* orthorhombic Ba₂ScGaO₅ in Imma, T = 600 K: r2SCAN meta-GGA lattice thermal conductivity κ_L of an individual 100 nm crystallite along the a axis 1.9 W/mK, b-axis lattice thermal conductivity of a single 100 nm grain 1.4 W/mK, lattice contribution to the thermal conductivity along c within one grain of size 100 nm 1.5 W/mK
* tetragonal AgMgAsO₄ in I-4, T = 300 K: r2SCAN meta-GGA lattice thermal conductivity κ_L of an individual 100 nm crystallite along the a axis 1.5 W/mK, b-axis lattice thermal conductivity of a single 100 nm grain 1.5 W/mK, lattice contribution to the thermal conductivity along c within one grain of size 100 nm 1.3 W/mK
* rhombohedral Pa₆NpN₁₂ in R-3, T = 300 K: r2SCAN meta-GGA lattice thermal conductivity κ_L of an individual 100 nm crystallite along the a axis 5.1 W/mK, b-axis lattice thermal conductivity of a single 100 nm grain 5.1 W/mK, lattice contribution to the thermal conductivity along c within one grain of size 100 nm 5.5 W/mK
* rhombohedral KLuS₂ (potassium lutetium sulfide) in R-3m, T = 300 K: r2SCAN meta-GGA lattice thermal conductivity κ_L of an individual 100 nm crystallite along the a axis 4.4 W/mK, b-axis lattice thermal conductivity of a single 100 nm grain 4.4 W/mK, lattice contribution to the thermal conductivity along c within one grain of size 100 nm 1.5 W/mK
* tetragonal Al₂TeS₂ in I4₁md, T = 600 K: r²SCAN+rVV10 lattice thermal conductivity κ_L of an individual 100 nm crystallite along the a axis 1.5 W/mK, b-axis lattice thermal conductivity of a single 100 nm grain 1.5 W/mK, lattice contribution to the thermal conductivity along c within one grain of size 100 nm 1.6 W/mK
* trigonal HfSeS in P3m1, T = 600 K: r²SCAN+rVV10 lattice thermal conductivity κ_L of an individual 100 nm crystallite along the a axis 4.4 W/mK, b-axis lattice thermal conductivity of a single 100 nm grain 4.4 W/mK, lattice contribution to the thermal conductivity along c within one grain of size 100 nm 0.63 W/mK
* trigonal Ba₃CaRu₂O₉ in P-3m1, T = 300 K: r2SCAN meta-GGA lattice thermal conductivity κ_L of an individual 100 nm crystallite along the a axis 3.1 W/mK, b-axis lattice thermal conductivity of a single 100 nm grain 3.1 W/mK, lattice contribution to the thermal conductivity along c within one grain of size 100 nm 2.6 W/mK
* infinite-layer SrFeO₂, T = 600 K: r²SCAN+U lattice thermal conductivity κ_L of an individual 100 nm crystallite along the a axis 3.6 W/mK, b-axis lattice thermal conductivity of a single 100 nm grain 3.6 W/mK, lattice contribution to the thermal conductivity along c within one grain of size 100 nm 2.1 W/mK
* monoclinic Ca₂ZnMoO₆ in P2₁/c, T = 600 K: r2SCAN meta-GGA lattice thermal conductivity κ_L of an individual 100 nm crystallite along the a axis 1.9 W/mK, b-axis lattice thermal conductivity of a single 100 nm grain 1.8 W/mK, lattice contribution to the thermal conductivity along c within one grain of size 100 nm 2.0 W/mK
* MnMoSe4 in P-6m2, at 300 K: r²SCAN+rVV10 lattice thermal conductivity κ_L of an individual 100 nm crystallite along the a axis 18 W/mK, b-axis lattice thermal conductivity of a single 100 nm grain 18 W/mK, lattice contribution to the thermal conductivity along c within one grain of size 100 nm 0.72 W/mK
* ilmenite-type LiAsO3 in R-3, at 600 K: r2SCAN meta-GGA lattice thermal conductivity κ_L of an individual 100 nm crystallite along the a axis 9.0 W/mK, b-axis lattice thermal conductivity of a single 100 nm grain 9.0 W/mK, lattice contribution to the thermal conductivity along c within one grain of size 100 nm 2.7 W/mK
* tetragonal Mg₁₄ZnCoO₁₆ in P4/mmm, T = 600 K: r²SCAN+U lattice thermal conductivity κ_L of an individual 100 nm crystallite along the a axis 7.4 W/mK, b-axis lattice thermal conductivity of a single 100 nm grain 7.4 W/mK, lattice contribution to the thermal conductivity along c within one grain of size 100 nm 8.0 W/mK
* trigonal Y₆Al₂SiS₁₄ in P3, T = 300 K: r2SCAN meta-GGA lattice thermal conductivity κ_L of an individual 100 nm crystallite along the a axis 1.2 W/mK, b-axis lattice thermal conductivity of a single 100 nm grain 1.2 W/mK, lattice contribution to the thermal conductivity along c within one grain of size 100 nm 1.4 W/mK
* PdAu2F8 in P21/c, at 300 K: r2SCAN meta-GGA lattice thermal conductivity κ_L of an individual 100 nm crystallite along the a axis 0.83 W/mK, b-axis lattice thermal conductivity of a single 100 nm grain 1.9 W/mK, lattice contribution to the thermal conductivity along c within one grain of size 100 nm 1.6 W/mK
* Ag2MgSnS4 in P-42m, at 300 K: r2SCAN meta-GGA lattice thermal conductivity κ_L of an individual 100 nm crystallite along the a axis 1.1 W/mK, b-axis lattice thermal conductivity of a single 100 nm grain 1.1 W/mK, lattice contribution to the thermal conductivity along c within one grain of size 100 nm 0.62 W/mK
* kilchoanite (tricalcium disilicate), T = 600 K: r2SCAN meta-GGA lattice thermal conductivity κ_L of an individual 100 nm crystallite along the a axis 1.4 W/mK, b-axis lattice thermal conductivity of a single 100 nm grain 1.5 W/mK, lattice contribution to the thermal conductivity along c within one grain of size 100 nm 1.5 W/mK
* orthorhombic K₂MnTe₂ in Ibam, T = 300 K: r²SCAN+rVV10 lattice thermal conductivity κ_L of an individual 100 nm crystallite along the a axis 0.61 W/mK, b-axis lattice thermal conductivity of a single 100 nm grain 0.42 W/mK, lattice contribution to the thermal conductivity along c within one grain of size 100 nm 1.2 W/mK
* tetragonal UP₂S₆ in P4₂/m, T = 600 K: r²SCAN+rVV10 lattice thermal conductivity κ_L of an individual 100 nm crystallite along the a axis 0.72 W/mK, b-axis lattice thermal conductivity of a single 100 nm grain 0.72 W/mK, lattice contribution to the thermal conductivity along c within one grain of size 100 nm 1.0 W/mK
* orthorhombic NaGe₃P₃ in Pmc2₁, T = 600 K: r2SCAN meta-GGA lattice thermal conductivity κ_L of an individual 100 nm crystallite along the a axis 3.5 W/mK, b-axis lattice thermal conductivity of a single 100 nm grain 0.37 W/mK, lattice contribution to the thermal conductivity along c within one grain of size 100 nm 0.78 W/mK
* rhombohedral BP (boron monophosphide) in R-3m, T = 300 K: r2SCAN meta-GGA lattice thermal conductivity κ_L of an individual 100 nm crystallite along the a axis 100 W/mK, b-axis lattice thermal conductivity of a single 100 nm grain 100 W/mK, lattice contribution to the thermal conductivity along c within one grain of size 100 nm 76 W/mK
* monoclinic GdY₃O₆ in C2, T = 600 K: r2SCAN meta-GGA lattice thermal conductivity κ_L of an individual 100 nm crystallite along the a axis 3.1 W/mK, b-axis lattice thermal conductivity of a single 100 nm grain 3.2 W/mK, lattice contribution to the thermal conductivity along c within one grain of size 100 nm 3.2 W/mK
* Al2GeO4 in Ama2, at 600 K: r2SCAN meta-GGA lattice thermal conductivity κ_L of an individual 100 nm crystallite along the a axis 3.5 W/mK, b-axis lattice thermal conductivity of a single 100 nm grain 3.3 W/mK, lattice contribution to the thermal conductivity along c within one grain of size 100 nm 4.9 W/mK
* orthorhombic NaFePO₄ (sodium iron(II) phosphate) in Pnma, T = 600 K: r²SCAN+U lattice thermal conductivity κ_L of an individual 100 nm crystallite along the a axis 1.4 W/mK, b-axis lattice thermal conductivity of a single 100 nm grain 2.4 W/mK, lattice contribution to the thermal conductivity along c within one grain of size 100 nm 1.9 W/mK
* tetragonal MgAs₂ in I4₁22, T = 300 K: r2SCAN meta-GGA lattice thermal conductivity κ_L of an individual 100 nm crystallite along the a axis 3.3 W/mK, b-axis lattice thermal conductivity of a single 100 nm grain 3.3 W/mK, lattice contribution to the thermal conductivity along c within one grain of size 100 nm 5.8 W/mK